Computed values

YZrGa$_{4}$ (space group Immm) by r2SCAN meta-GGA → ε$_{2}$ at 0.5 eV excluding the intraband (Drude) term 32, ε$_{2}$ at 0.75 eV excluding the intraband (Drude) term 21, ε$_{2}$ at 1 eV excluding the intraband (Drude) term 18, ε$_{2}$ at 1.25 eV excluding the intraband (Drude) term 18, ε$_{2}$ at 1.5 eV excluding the intraband (Drude) term 24, ε$_{2}$ at 2 eV excluding the intraband (Drude) term 17
Ba$_{2}$HfF$_{8}$ (space group Cm) by HSE06 hybrid DFT → calculated E$_{g}$ 8.76 eV